First-principles data

ruthenium monosilicide in No. 221, free-standing 1.77 nm thick (111) film, 21-atomic-layer slab, Si termination on both surfaces, 300 K, current ∥ [10-1]; r²SCAN (remark: not checked against measurements); ballistic conductance normalised to width: 10.9 G₀/nm; ballistic conductance per unit cross-sectional area: 0.477 ×10¹⁵ S/m²; ratio of ballistic conductance per cross-sectional area to that of the bulk: 1.11; conductivity relative to bulk at the same constant relaxation time: 0.860